O vacancy with added 2 H near the interface of amorphous Al2O3 on ZnO(11-20), z = 0.5 Å into ZnO, with z = 0 at interface 1 / TASK (remark: one site in one model; one charge is only metastable; the passivant doesn't stay bonded at the defect; the same calculation in HSE06 missed its lab check) / E(+3/+2) − EV, with EV of ZnO: -0.80 eV